Computed values

crystal; space group; expt.; method; remark; result
h-lutetium manganite; P6₃cm, no. 185; -; r2SCAN; -; mean spins with what they induce (Mn) 3.85 μB
Y₂RuAl₃ intermetallic; R-3m, no. 166; -; r2SCAN; -; volume 19.1 Å³/atom
CuFeCr₄Se₄S₄; F-43m, no. 216; -; r²SCAN with spin–orbit coupling; -; "orbital moments (spins along a, Cu) 0.010 μB; orbital moments (spins along a, Fe) 0.066 μB; orbital moments (spins along a, Cr) -0.014 μB; orbital moments (spins along a, Se) 0.004 μB"
rubidium calcium tin bromide Rb₃CaSn₂Br₉; P-3m1, no. 164; -; r²SCAN+rVV10; -; distance to the next valence band 1.85 eV
AgMoAsO₆; P-31c, no. 163; -; r2SCAN; -; volume 12.4 Å³/atom
C₂₃H₁₅BrO; P2₁, no. 4; -; r²SCAN+rVV10; -; "electron mass (along b) 4.0 m_e; electron mass (along [101]) 13 m_e"
VMoNi₁₄ intermetallic; P4/mmm, no. 123; -; r2SCAN; -; formation energy -0.04 eV/atom
PrSiP₃; Pna2₁, no. 33; -; HSE06; 4f levels left out; computed least direct gap 0.95 eV
FeRh6Al5; Cmmm; -; r2SCAN; -; "log moment slope with log volume 0.39; hydrostatic bulk modulus 215 GPa"
Sc₅As₂S; Pnma, no. 62; -; r2SCAN; -; bulk modulus 96 GPa
zirconium palladium telluride Zr₂Pd₉Te; P4/mmm, no. 123; -; r2SCAN; -; "reflectance (450 nm) 60 %; reflectance (550 nm) 60 %; reflectance (633 nm) 56 %; reflectance (650 nm) 55 %"
Pb2Ni(PO4)2; P21/c; -; HSE06; -; "computed least direct gap 5.07 eV; computed band gap with spin-orbit coupling 4.75 eV"
Zr₂Ni₃AgAl₂ intermetallic; P3m1, no. 156; -; r2SCAN; -; mean interband ε2 from 800 to 2500 nm 26
CaIr₄Zn₈ intermetallic; I4/mmm, no. 139; -; r2SCAN; -; "elastic constant (C11) 244 GPa; elastic constant (C12) 39.6 GPa; elastic constant (C13) 92.3 GPa; elastic constant (C33) 286 GPa; elastic constant (C44) 68.6 GPa; elastic constant (C66) 25.1 GPa"
rubidium chromium zirconium bromide Rb₈CrZr₆Br₂₀; Fm-3m, no. 225; -; r²SCAN+rVV10; -; volume 32.8 Å³/atom
nickel germanide; P6₃/mmc, no. 194; -; r2SCAN; -; "wavelength (dip in reflectance) 630 nm; reflectance (dip in reflectance) 55 %"
La2RuSi; Amm2; -; r2SCAN; -; computed band gap 0.00 eV
santite (KB₅O₆(OH)₄·2H₂O); -; refractive index = 1.436 (santite, at 589 nm, single value given for orthorhombic crystal); r²SCAN+rVV10 shifted to the HSE06 gap; -; "refractive index at 589 nm (along a) 1.50; refractive index at 589 nm (along b) 1.46; refractive index at 589 nm (along c) 1.45"
silver nickel oxide Ag₂NiO₃; P-3m1, no. 164; -; HSE06; -; computed band gap 0.00 eV
calcium cadmium uranium fluoride CaCdUF₈; I-4m2, no. 119; -; r²SCAN+U; -; "computed least direct gap 1.90 eV; computed band gap with spin-orbit coupling 1.81 eV"
La2Fe3Co; R-3m; -; r2SCAN; -; states at the Fermi level 0.86 per eV per atom
CaPt₂AlSn intermetallic; P4/nmm, no. 129; -; r2SCAN; -; formation energy -0.93 eV/atom
Cd₃SeS₂; Fdd2, no. 43; -; r²SCAN+rVV10; -; "electron density of states mass 0.13 m_e; effective density of conduction states at 300 K 1.2e+18 per cm³; distance to the next conduction band 1.93 eV; hole mass 0.85 m_e; hole density of states mass 1.8 m_e; effective density of valence states at 300 K 5.9e+19 per cm³"
BaPtZnIn₂ intermetallic; P4/nmm, no. 129; -; r2SCAN; -; "plasma frequency 4.19 eV; rms Fermi velocity 5.26 ×10⁵ m/s; resistivity times mean free path 15.8 ×10⁻¹⁶ Ω m²; lowest plasma frequency 2.87 eV; highest plasma frequency 4.71 eV; resistivity times mean free path along best axis 12.3 ×10⁻¹⁶ Ω m²"